Simulation summary

When La₂ZrRh₄Ge₃ (P-4m2) is calculated with r2SCAN, the average imaginary part of the interband relative permittivity (800–2500 nm) is 31.